DFT results

monoclinic HfO2 (P21/c), Mg on Hf's site next to Zr on Hf's site, charge -1, spin 1/2, about C1 symmetry, nucleus: O with 3 Hf at 2.04 to 2.18 Å, 2.71 Å from the atom with the most spin; hybrid DFT (HSE06) (remark: this charge is never the stable one); ¹⁷O principal hyperfine coupling constant (smallest in magnitude) -2.14 MHz; principal component of A(¹⁷O) with the second-largest magnitude -2.52 MHz; principal component of A(¹⁷O) with the largest absolute value -26.8 MHz; core contribution to the ¹⁷O Fermi contact term 6.72 MHz
θ-alumina, (Si_Al–N_O) defect complex, charge +1, spin 1/2, on the Al site with 4 O at a mean 1.77 Å and the O site with 3 Al at a mean 1.79 Å, about C1 symmetry, nucleus: O with 1 Si at 1.64 Å and 2 Al at 1.97 to 1.98 Å, 2.69 Å from the atom with the most spin; hybrid DFT (HSE06); ¹⁷O principal hyperfine coupling constant (smallest in magnitude) 0.87 MHz; principal component of A(¹⁷O) with the second-largest magnitude 0.95 MHz; principal component of A(¹⁷O) with the largest absolute value -11.0 MHz; core contribution to the ¹⁷O Fermi contact term 2.98 MHz